Calculated properties

[DFT (LDA)] Ti-Sn compound Ti5Sn3 in P6_3/mcm, (10-12) surface: electron work function = 4.4 eV
[DFT-r2SCAN] Sc-Ir compound Sc5Ir3 in P6_3/mcm, (11-22) surface: electron work function = 3.5 eV
[DFT-r2SCAN] Li-Mg-Ag compound LiMgAg3 in P2_1/m, (20-1) surface: electron work function = 4.0 eV
[DFT-r2SCAN] Ca2Pd2Sb in C2/c, (110) surface: electron work function = 2.3 eV
[DFT-r2SCAN] Cu-Au compound Cu5Au4 in I4/mmm, (411) surface: electron work function = 4.9 eV
[DFT-r2SCAN] calcium gallium silicide Ca3Ga2Si2 in Immm, (001) surface: electron work function = 2.1 eV
[DFT-PBEsol] tantalum germanide Ta3Ge2 in P4/mbm, (100) surface: electron work function = 4.0 eV
[DFT-PBEsol] Zr-Ga-Sn compound Zr5GaSn3 in P6_3/mcm, (10-10) surface: electron work function = 4.4 eV
[r2SCAN+rVV10] parkerite-type Ni3Bi2S2, (001) surface, ISPIN = 1: electron work function = 4.5 eV
[r2SCAN+rVV10] Ir2AsO6 in C2/m, (001) surface: electron work function = 5.2 eV
[r2SCAN+rVV10] Sc4As2O in I4/mmm, (110) surface: electron work function = 2.5 eV
[DFT-r2SCAN] magnesium nickel phosphide MgNi2P in Pnma, (110) surface, ISPIN = 1: electron work function = 4.4 eV
[DFT-r2SCAN] tin selenide Sn5Se7 in C2/m, (20-1) surface: electron work function = 4.5 eV
[r2SCAN+rVV10] barium gallium germanide Ba2Ga3Ge in Fmmm, (010) surface: electron work function = 1.9 eV
[DFT-r2SCAN] hafnium titanium silicide Hf2Ti3Si4 in P4_12_12, (210) surface: electron work function = 4.0 eV
[DFT-r2SCAN] L12 YAl3 in Pm-3m, (111) surface: electron work function = 4.1 eV
[DFT-r2SCAN] MoIr5 in Cmmm, (151) surface: electron work function = 5.1 eV
[DFT-r2SCAN] TaNb6In in Pm-3, (211) surface: electron work function = 3.9 eV
[DFT-r2SCAN] NbRhSi in Pnma, (111) surface: electron work function = 4.5 eV
[DFT-r2SCAN] tantalum silicide Ta2Si in I4/mcm, (101) surface: electron work function = 4.0 eV
[r2SCAN+rVV10] Sr-In-Bi compound SrInBi2 in P4/mmm, (111) surface: electron work function = 4.0 eV
[r2SCAN+rVV10] Y5AuTe4 in I4/m, (310) surface: electron work function = 3.2 eV
[r2SCAN+rVV10] Bi in C2/m, (001) surface: electron work function = 4.0 eV [experiment: Bi (R-3m): work function = 4.4 eV (average of many determinations)]
[DFT-r2SCAN] Ni-Cu-Al compound NiCuAl in Cmcm, (131) surface, ISPIN = 1: electron work function = 4.9 eV